Simulation summary

[r2SCAN+rVV10] initially clean monoclinic ZrO2(-111) with 1.5 O per nm² each replaced by 2 F, lateral cell area of 1.33 nm² (remark: from a provisional projection): average ICOHP of the F-Zr bonds for added F coordinated to 1 Zr = -4.51 eV, average covalent bond order ICOBI between F and Zr for newly added F bonded to 1 Zr = 0.52